Simulation summary

crystal	symmetry	theory	remark	ΔE_mix vs. Amm2 Pb2Sn2S3Te and Amm2 Pb2Sn2Se3Te [meV per atom]
Pb2Sn2Se2STe	Amm2	rVV10	doubtful: the cell and its end members may not have kept one structure	4.560